Calculated properties

r2SCAN run on La5Al12 (I-4m2) finished: calculated VBM–CBM gap = 0.00 eV
HSE06 run on CsBi (P212121) finished: calculated VBM–CBM gap = 0.78 eV
r2SCANh run on Be4Ga2Ge3SiN10 (C2) finished: calculated VBM–CBM gap = 4.46 eV
HSE06 run on monoclinic holmium copper oxide HoCu2O4 (C2/c, monoclinic) (remark: 4f levels left out) finished: calculated VBM–CBM gap = 2.10 eV
r2SCAN+U run on monoclinic MnGeBO5 (P2_1/m, monoclinic) finished: calculated VBM–CBM gap = 2.07 eV
r2SCAN run on orthorhombic strontium tantalum oxide SrTa3O4 (Cmmm, orthorhombic) finished: calculated VBM–CBM gap = 0.00 eV
HSE06 run on orthorhombic chlorine trifluoride (ClF3) (Cmc2_1, orthorhombic) finished: calculated VBM–CBM gap = 4.75 eV
HSE06 run on tetragonal zinc hafnium tin nitride Zn2HfSnN4 (I-4, tetragonal) finished: calculated VBM–CBM gap = 2.71 eV